Computed values

Q: What does RPBE give for Mg diffusion along the Σ5 (310)[001] symmetric tilt grain boundary in fcc Rh (remark: the same calculation in r2SCAN missed its lab check)?
A: The segregation energy from the Rh lattice interior, most stable bulk site as reference (negative = stable segregation) is -0.50 eV.